First-principles data

ωB97M(2)//PBE0-D3(BJ) gives the gas-phase reaction AlMe2(NHEt) → AlMe2 + NHEt (remark: not checked against measurements) a bond-breaking enthalpy at 298 K of 432.0 kJ mol⁻¹.
DD-PBE0 gives interstitial F in amorphous In-Ga-Zn-O with an In:Ga:Zn atomic ratio of 2:1:2 (E$_F$ = E$_{CBM}$, μ = ½E(F$_2$)) (remark: a learned potential made the glass; not checked against measurements) a SD of E$_{form}$ over sites (charge state -1) of 0.23 eV.